With r²SCAN, we obtain for orthorhombic CaIrAl2 (space group Pnma) a free-carrier plasma energy without interband screening of 1.70 eV, a minimum unscreened plasma energy over polarizations of 1.29 eV, a lowest plasmon energy ħω_pl of 15.29 eV, a total solar absorptance of an opaque surface of 50 %, a visible transmittance T_vis at a film thickness of 10 nm of 29 % and a spectral extent of optical hyperbolicity of 0.00 eV.